Calculated properties

SrAgAu2Al [I-4m2] | r2SCAN meta-GGA | atomic volume: 22.2 Å³/atom
B2 Ca1 Mn1 O5 [P2₁/c] | r²SCAN+U | Mn 3d orbital occupancy per atom: 5.2 | mean energy of the filled manganese 3d states measured from the valence band edge: -2.17 eV | B 2p orbital occupancy per atom: 1.1 | mean energy of the filled boron 2p states measured from the valence band edge: -6.08 eV | O 2p orbital occupancy per atom: 5.1 | mean energy of the filled oxygen 2p states measured from the valence band edge: -4.28 eV
Ca2 S6 Sc1 U1 [P2₁/c] | r2SCAN meta-GGA | U-projected spin moment magnitude from a calculation with spin-orbit coupling: 1.07 μ_B
Sn4 V6 Y1 [R3̄m] | r2SCAN meta-GGA | maximum local spin magnetic moment μ_spin within a sphere: 1.33 μ_B | average spin splitting in the highest 1 eV of occupied states: 0.144 eV | avg. spin splitting (CBM to CBM + 1 eV): 0.13 eV | maximum spin polarisation of the current: 48 % | energy difference E_non-AM − EAM between the most stable non-altermagnetic and altermagnetic orders: 0.1 meV per magnetic atom
Ag4 Al1 Sn3 Sr2 [P4̄m2] | r2SCAN meta-GGA | principal EFG component Vzz at the Sr site: 2.26 ×10²¹ V/m² | EFG asymmetry parameter η at the Sr site: 0.48 | magnitude of the Sr quadrupole coupling constant: 16.6 MHz | frequency of the uppermost Sr NQR line: 2.72 MHz | principal EFG component Vzz at the Al site: -1.63 ×10²¹ V/m² | EFG asymmetry parameter η at the Al site: 0.00
C₁₆H₁₆N₂ [Cc] | r²SCAN+rVV10 | energy above the convex hull: 178 meV per atom | cohesive energy (E_coh): 5.01 eV/atom | volumetric mass density: 1.30 g/cc
Co1 Ga1 Hf1 Ni1 [F4̄3m] | r2SCAN meta-GGA | calculated band gap with SOC: 0.00 eV
Y3CrAl3Ge2 [P-62m] | r2SCAN meta-GGA | average partial charge on yttrium by Bader partitioning: 1.55 e | average partial charge on chromium by Bader partitioning: -0.89 e | average partial charge on aluminum by Bader partitioning: 0.24 e | average partial charge on germanium by Bader partitioning: -2.24 e
Ag6 Al1 [I4/mmm] | r2SCAN meta-GGA | average partial charge on silver by Bader partitioning: -0.17 e | average partial charge on aluminum by Bader partitioning: 1.04 e
Na2Sr3US6 [C2/m] | r²SCAN+rVV10 | energy above the convex hull: 31 meV per atom | cohesive energy (E_coh): 4.77 eV/atom | volumetric mass density: 4.10 g/cc | E_form (SOC): -2.062 eV/atom
MgCr2SnSe6 [R3] | r2SCAN meta-GGA | average partial charge on magnesium by Bader partitioning: 1.67 e | average partial charge on chromium by Bader partitioning: 1.28 e | average partial charge on tin by Bader partitioning: 1.39 e | average partial charge on selenium by Bader partitioning: -0.94 e
Mo4 Ni4 O19 [P1] | r²SCAN+U shifted to the HSE06 gap | calculated absorption onset relative to the band gap: 0.01 eV | threshold energy for direct absorption of 10 per micrometer: 4.99 eV | absorption coefficient at 589 nm from direct transitions: 0.00 per μm | theoretical maximum power conversion efficiency of a 0.5 μm thick solar cell from direct absorption: 12.6 %